DFT results

We ran rev-vdW-DF2 on the band of the Si-O stretch of OH bonded to Si (mixed with the motion of the slab's own bonds; the higher in wavenumber of 2 such; 2 modes per cell) at the reacting site after the step O-H* + Mo(NtBu)2(NMe2)2 → O-Mo(NtBu)2(NMe2)* + HNMe2 on alpha-cristobalite SiO2 (101) surface carrying 4.9 × 10¹⁴ single silanols/cm² (slab model with a cell area of 1.6 nm²) (remark: such values missed their lab check in r2SCAN+rVV10; the product may have lower forms) and found that its harmonic wavenumber (intensity-weighted mean) is 933 cm-1.